We ran PBE on the S_P defect (site 1 of 5) in GaAl₅P₅As (space group Cm) (20% S doping) and found that its cell parameter a is 16.86 angstrom, its b is 3.946 angstrom, its unit-cell parameter c is 7.841 angstrom, its mean distance between the dopant and its 4 nearest neighbours is 2.422 angstrom and its per-atom volume change ΔV/V0 is -0.811 %.
We ran optB86b-vdW on Mg₃Al₃Cd (space group Cm) and found that its density of electronic states g(E) within roughly 0.4 eV on either side of the Fermi level is 0.372 states/eV per atom.
We ran rev-vdW-DF2 on a neutral Zr vacancy in ZrTi3N4 (space group Pm-3m) (32-atom cell) and found that its density of electronic states g(E) within roughly 0.4 eV on either side of the Fermi level is 0.413 states/eV per atom.
When the V_P (q = 0) defect in aluminum phosphate (space group I4̄) (48-atom simulation cell, -1% equibiaxial strain parallel to (001)) is calculated with r2SCAN, the net spin magnetic moment per cell is 5 μ_B and the largest on-site spin moment is 1.066 μ_B.
When ThCu2Ge2 (space group I4/mmm) is calculated with PET-MAD-S 1.6 (machine-learned potential), the enthalpy of formation is -0.52 eV per atom.
We ran SevenNet-l3i5 (machine-learned potential) on CoAuSi2 (space group Pmn21) and found that its V/N is 14.8 A^3/atom.
When the V_Cl (q = 0) defect in BaHfCCl (space group R3m) (periodic cell with 28 atoms) is calculated with r2SCAN, the density of electronic states g(E) within roughly 0.4 eV on either side of the Fermi level is 0.384 states/eV per atom.
We ran PBEsol on rutile-type silica(110) (11.9 Å slab) and found that its E_vac − E_CBM is 4.15 eV. Experimentally, SiO2 (amorphous) has an electron affinity of 0.9 eV (298 K).
We ran rev-vdW-DF2 on TiNbGe₂Si₂(110) (space group F222) (4.2 Å slab) and found that its calculated energy band gap is 0.00 eV.
When the (010) surface of Bi3SbS2Te4 (space group Cm) (4.2 Å film) is calculated with PET-OMat-S (machine-learned potential), the surface energy per unit area is 0.17 J m-2.
We ran MACE-MPA-0 (machine-learned potential) on HgGaAlO₄(112̄0) (space group R3m) (7.8 Å slab) and found that its surface energy per unit area is 0.09 J m-2.
We ran PW91 on BaSbBr(010) (space group Fdd2) (5.1 Å slab) and found that its VBM depth below vacuum is 3.46 eV.
When Se substituting for Te in a sheet of HfSiTe (under +0.5% of biaxial strain in its plane, 1 in 8) is calculated with PBEsol, the cell parameter a is 3.636 angstrom, the thickness d from the bottommost to the topmost atom is 6.915 angstrom, the mean distance between the dopant and its 4 nearest neighbours is 2.744 angstrom and the per-atom area change ΔA/A0 is 0.000 %.
We ran TPSS on Cd₂ZnSe₃(100) (space group I4̄m2) (8.5 Å slab) and found that its VBM depth below vacuum is 5.72 eV.
When the Cd_Al defect in NiAl₂ (space group P3̄m1) (25% Cd doping) is calculated with r2SCAN, the density of electronic states g(E) within roughly 0.4 eV on either side of the Fermi level is 0.449 states/eV per atom.
When the (10-10) surface of wurtzite AlN (space group P63mc) (5.4 Å film) is calculated with PBE+D3(BJ), the VBM depth below vacuum is 5.62 eV. In the lab, AlN (P63mc) shows an ionisation energy of 9.5 eV (air-exposed epitaxial film, unchanged after sputter and anneal, synchrotron ARUPS).
We ran PBEsol on Ga substituting for Pb in PbMgSSe (space group R3m) (1 in 7) and found that its cell parameter a is 3.955 angstrom, its unit-cell parameter c is 19.90 angstrom, its mean distance between the dopant and its 6 nearest neighbours is 2.896 angstrom and its per-atom volume change ΔV/V0 is -1.892 %.
We ran PET-OMat-S (machine-learned potential) on the Liᵢ (q = 0) defect in Al₃NP₂ (space group P3m1) (pure-element reservoirs, 24-atom supercell) and found that its defect formation enthalpy ΔHf is -0.56 eV.
We ran rVV10 on the (100) surface of Ti2SeS (space group Imm2) (9.9 Å film) and found that its calculated energy band gap is 0.00 eV.
When BaAlSiH(112̄0) (space group P3m1) (6.5 Å slab) is calculated with PBE (remark: doubtful: it includes the strain energy of another functional's geometry), the surface energy per unit area is 0.81 J m-2.
We ran r2SCAN on wurtzite zinc selenide(112̄0) (8.0 Å slab) and found that its VBM depth below vacuum is 6.13 eV. In the lab, ZnSe (F-43m) shows an ionisation energy of 6.82 eV (vacuum-cleaved surface).
When a two-dimensional crystal of BiSb₃Se₆ (space group Cm) (number of layers: 1) is calculated with r2SCAN+D3(BJ), the VBM depth below vacuum is 5.69 eV.
When YAl₄ (space group Imma) is calculated with PET-OMat-S (machine-learned potential), the K0 is 74 GPa.
We ran r2SCAN+SOC on the As_S defect in copper(I) sulfide (space group Cmcm) (substituted fraction x = 1/8) and found that its energy of substitution is 1.17 eV.
When Ti₂CN(110) (space group P4/mmm) (4.3 Å slab) is calculated with PBE, the surface energy per unit area is 1.52 J m-2.
We ran PBEsol on P substituting for Te (site 3 of 3) in a sheet of Sb4Se3Te3 (1 in 6) (remark: doubtful) and found that its WF is 5.15 eV.
We ran vdW-DF-cx on the P_O defect (site 1 of 3) in tantalum pentoxide (space group Cmmm) (10% P doping) (remark: doubtful) and found that its net spin magnetic moment per cell is 0.000 μ_B and its largest on-site spin moment is 0.000 μ_B.
When In2GaAsP2 (space group Cc) is calculated with PET-OMat-S (machine-learned potential), the longitudinal sound velocity vl (polycrystalline) is 4.662 km/s, the polycrystalline transverse sound velocity is 2.661 km/s and the elastic-constant Debye temperature TD is 299.5 K.
When lithium metagermanate (space group Cmc2₁) is calculated with PW91, the enthalpy of formation is -1.94 eV per atom.
We ran PBE on TaMoS4 (space group P-6m2) and found that its density of electronic states g(E) within roughly 0.4 eV on either side of the Fermi level is 0.325 states/eV per atom.
We ran PBE+rVV10L+U on MoWO6 (space group P-1) and found that its calculated energy band gap is 1.80 eV.
We ran RPBE on matlockite-type BaFI(100) (space group P4/nmm) (6.9 Å slab) and found that its VBM depth below vacuum is 4.71 eV.